Calculated properties

Compound & Symmetry & lab value & Theory & Remark & Density ρ [g/cm³] \\
\hline
Ba2YF8 & C2/m & - & r²SCAN & - & 5.14 \\
VMoO$_{5}$ & P$\bar{1}$ & - & r2SCAN+U & - & 3.37 \\
Sr$_{3}$CoPtO$_{6}$ & C2/c & - & r2SCAN+U & - & 6.80 \\
Ba$_{3}$Pd$_{6}$Sb$_{2}$As & P$\bar{3}$m1 & - & r2SCAN+rVV10 & - & 7.37 \\
La$_{2}$Au$_{4}$Ga$_{3}$Bi & P$\bar{4}$m2 & - & r²SCAN & - & 11 \\
LaVGe & P4/nmm & - & r²SCAN & - & 6.43 \\
SrNiRhGe$_{2}$ & I$\bar{4}$m2 & - & r²SCAN & - & 7.08 \\
GdGaO$_{3}$ & R$\bar{3}$c & - & r²SCAN & - & 8.19 \\
Ti$_{3}$NbZn$_{4}$ & Pmmm & - & r²SCAN & - & 6.70 \\
NiRhPdGa & F-43m & - & r²SCAN & - & 10.6 \\
NiTiTaO$_{6}$ & P4$_{2}$nm & - & r2SCAN+U & - & 6.67 \\
Au3Zn2Al & Cmmm & - & r²SCAN & - & 13.2 \\
MoS$_{2}$ & P$\bar{6}$m2 & MoS2 (hexagonal, P63/mmc): density 4900 kg/m³ (natural molybdenite) & r2SCAN+rVV10 & elastically unstable & 4.48 \\
Hf$_{2}$RhGa$_{2}$ & P4/mbm & - & r²SCAN & elastically unstable & 11.6 \\
SrPdGa$_{2}$Ge & Imm2 & - & r²SCAN & - & 6.73 \\
La$_{6}$Mg$_{22}$Al & Fm$\bar{3}$m & - & r²SCAN & - & 3.03 \\
GaHfF$_{5}$ & C2/c & - & r²SCAN & - & 4.68 \\
BaErFe4O7 & C2 & - & r2SCAN+U & - & 6.00 \\
Ba2CdReO6 & Fm-3m & - & r²SCAN & - & 7.66 \\
antiferrodistortive EuTiO$_{3}$ & - & EuTiO3 (perovskite type, Pm-3m): density 6.952 g/cm³ (X-ray cell volume) & r²SCAN & - & 6.98 \\
LaCuZnGe$_{2}$ & I$\bar{4}$m2 & - & r²SCAN & - & 7.30 \\
BaSr$_{2}$Cr$_{2}$O$_{8}$ & C2 & - & r2SCAN+U & - & 4.86 \\
Ag$_{3}$Zn$_{4}$Al$_{2}$ & C2/m & - & r²SCAN & - & 7.59 \\
La$_{3}$IrSi$_{3}$ & C2/m & - & r²SCAN & - & 6.90 \\